Computed values

In0.0625Ga0.9375Sb/AlP0.125Sb0.875 (substrate: GaSb(001)); HSE06+SOC; band offset CBM(AlP0.125Sb0.875) − CBM(In0.0625Ga0.9375Sb) 0.373 eV; band offset VBM(In0.0625Ga0.9375Sb) − VBM(AlP0.125Sb0.875) 0.518 eV; calculated band gap of In0.0625Ga0.9375Sb 0.499 eV; calculated band gap of AlP0.125Sb0.875 1.390 eV
a-P0.7Si0.3O2.35 in contact with 4H-SiC; DFT (r2SCAN) (remark: a learned potential made the glass); insulator mass density ρ 1.936 g/cm^3; optical dielectric constant of the insulator 1.970